DFT results

Task: estimate the HISS result for Au in an interstitial position in silicon (Si) (net spin 1 μB at charge 0 and 0 μB at charge -1, in a metastable form at charge -1) (remark: one charge is never the lowest (negative U); this method missed its lab check).
Answer: (−/0) thermodynamic transition level above the valence band edge 1.42 eV and (−/0) thermodynamic transition level below the conduction band edge 0.00 eV

Q: What does LAK on r²SCAN geometries give for a Zn atom (bonded to 4 O; 3.48 Å from the defect) at an O vacancy (charge +2; the missing O was bonded to 2 Ga and 2 Zn; nearest metals Zn at 1.6 Å, Zn at 2.1 Å, Ga at 2.4 Å, Ga at 2.9 Å and Zn at 3.1 Å) in amorphous Ga-Zn oxide (Ga:Zn = 1:2) (remark: such values missed their lab check; a learned potential made the glass; includes a lasting rearrangement of the glass)?
A: The ⁶⁷Zn quadrupolar coupling constant C_Q is 29.2 MHz.

Task: estimate the scalar-relativistic CCSD(T) result for an isolated C⁰–Ba⁰ atom pair (lowest electronic state found, spin-unrestricted) (remark: unlike r2SCAN's).
Answer: net number of unpaired spins at a separation of 0.15 Å 0.00, net number of unpaired spins at a separation of 0.2 Å 0.00 and net number of unpaired spins at a separation of 0.25 Å 0.00

Task: estimate the LAK on r²SCAN geometries result for a Ga atom (bonded to 5 O; to 4 O without the defect; 3.34 Å from the defect) at an O vacancy holding one H (charge +1; as H on metal; the missing O was bonded to 1 In, 1 Ga and 2 Zn; nearest metals Ga at 1.9 Å, In at 2.3 Å, Zn at 2.6 Å, Zn at 3.1 Å and In at 3.6 Å) in amorphous InGaZnO4 (remark: such values missed their lab check; a learned potential made the glass; includes a lasting rearrangement of the glass).
Answer: ⁷¹Ga quadrupole coupling constant (C_Q) 8.0 MHz